First-principles data

Crystal  Case  Functional  Remark  Mean tilt of the tails from the surface normal [degrees]
clean rutile SnO2(110)  ordered monolayer of the carboxylic acid C7H5F9O2 (R-COOH → RCOO* + H*, R = 1H,1H,2H,2H-perfluorohexyl, H* on a surface anion), 3.11 molecules per square nanometre, with 2 in the computational cell  rev-vdW-DF2  this kind of calculation missed its lab check; sensitive to the slab's thickness; such tilts were far too large  48.5